DFT results

| Crystal | Case | Theory | Remark | Result |
|---|---|---|---|---|
| gaseous Hf(NH2)2Cl2 | - | ωB97X-D3(BJ) | - | dipole moment 3.26 D |
| the reaction SiI2CH3* → CH3* + SiI2* on Si-terminated HfSi(210) (axes b < c < a) | - | harmonic transition-state theory on optB88-vdW//rev-vdW-DF2 | the same calculation in rev-vdW-DF2 missed its lab check on barriers; only an estimate, as no saddle converged | log10 of the forward rate constant in s⁻¹ (200 °C) -6.7; log10 of the forward rate constant in s⁻¹ (300 °C) -3.2; log10 of the forward rate constant in s⁻¹ (400 °C) -0.7; log10 of the backward rate constant in s⁻¹ (300 °C, per site at unit coverages) 3.4 |
| clean InP(110) surface | C atom (in C2H5; bonded to 2 H and C, and to In of the surface) of the adsorbed product of the step ZnEt2 → ZnEt* + Et*, adsorption density 0.68 nm⁻² | PBEsol ΔSCF on r2SCAN+rVV10 geometries | not checked against measurements; the product may have lower forms | core-level C 1s binding-energy shift (relative to C bonded to 3 H and C in gaseous ZnEt2) -2.18 eV |
| O vacancy plus F close to the interface between amorphous Al2O3 and β-phase Ga2O3(-201) | a-Al2O3 side of interface 1, d = 5.0 Å | r²SCAN | one site in one model; not checked against measurements | binding energy (positive if bound) relative to a free F atom (charge +1 before and after) 7.32 eV |